| formula | symmetry | theory | result |
|---|---|---|---|
| BaNiO6Pu | P21/c | r2SCAN+U | hole eff. mass (b direction) 5.2 m_e; effective hole mass 31° away from the [10−1] direction 23 m_e; effective hole mass 12° away from the [101] direction 26 m_e |
| weberite CuF7GaNa2 | - | r2SCAN meta-GGA | hole mass 2° off the a-axis 22 m_e; hole eff. mass (b direction) 25 m_e |
| C13H18N2O | P21 | r2SCAN+rVV10 | valence-band hole effective mass at an angle of 2° to c 6.0 m_e; hole eff. mass (b direction) 16 m_e; hole effective mass at 2° from the normal to the bc plane 25 m_e |
| FrRa2Zn2F9 | R3m | r2SCAN meta-GGA | hole eff. mass (ab plane) 6.9 m_e |
| Ba2Be2O6Pu | R-3m | r2SCAN meta-GGA | hole eff. mass (ab plane) 7.5 m_e; effective hole mass along the crystallographic c axis 8.1 m_e |
| C11H12O7S | P21/m | r2SCAN+rVV10 | valence-band hole effective mass at an angle of 14° to c 36 m_e; hole effective mass at 14° from the normal to the bc plane 42 m_e; hole eff. mass (b direction) 48 m_e |
| Ac3NpRb3Se8 | R-3m | r2SCAN+rVV10 | hole eff. mass (ab plane) 2.5 m_e; effective hole mass along the crystallographic c axis 15 m_e |
| Cs3Dy2Te6Y | C2/m | r2SCAN+rVV10 | hole eff. mass (b direction) 0.38 m_e; hole mass along the a-axis 0.38 m_e; out-of-plane hole effective mass (⊥ ab) 2.7 m_e |
| Ag2Hg7I6P8 | C2/m | r2SCAN+rVV10 | mh at 6° to the (001) plane normal 0.36 m_e; hole eff. mass (b direction) 1.0 m_e; hole mass 6° off the a-axis 2.1 m_e |
| FrCo3O6 | C2/m | r2SCAN+U | hole mass 4° off the a-axis 2.2 m_e; hole eff. mass (b direction) 2.4 m_e; mh at 4° to the (001) plane normal 11 m_e |
| TlS2AtO8 | C2/m | r2SCAN meta-GGA | hole eff. mass (b direction) 2.6 m_e; valence-band hole effective mass at an angle of 7° to c 14 m_e |
| B3BeNaO6 | Pna21 | r2SCAN meta-GGA | effective hole mass along the crystallographic c axis 7.9 m_e; hole eff. mass (b direction) 9.3 m_e; hole mass along the a-axis 24 m_e |
| ZnC4O4·2H2O | C2/c | r2SCAN meta-GGA | mh at 4° to the (001) plane normal 4.9 m_e; hole eff. mass (b direction) 9.8 m_e; hole mass 4° off the a-axis 11 m_e |
| potassium tellurate(VI) | Fddd | r2SCAN meta-GGA | effective hole mass along the crystallographic c axis 6.6 m_e; hole eff. mass (b direction) 8.9 m_e; hole mass along the a-axis 16 m_e |
| O12PbPu3Rb2 | R-3m | r2SCAN meta-GGA | hole eff. mass (ab plane) 9.7 m_e |
| F5FrPb2 | I4/mmm | r2SCAN+rVV10 | hole eff. mass (ab plane) 0.62 m_e |